Computed values

| formula | method | remark | E_segr vs the same defect in bulk Al₃Sc (<0 = bound) [eV] |
|---|---|---|---|
| diffusion of the interstitial F along the Σ5 (210)[001] symmetric tilt grain boundary in L12 Al3Sc | r2SCAN meta-GGA | not checked against measurements; some host atoms leave their sites in the lowest form | -1.06 |